First-principles data

Formula  Symmetry  lab value  Theory  Remark  E_form [eV/atom]
ReCl3  R-3m  formation enthalpy = -264 kJ/mol (298 K)  revTPSS  it relaxed far from the starting structure  -0.65
beta-MgMoO4  C2/m  formation enthalpy = -341.2 kcal/mol (298 K, EMF)  rev-vdW-DF2  -  -2.44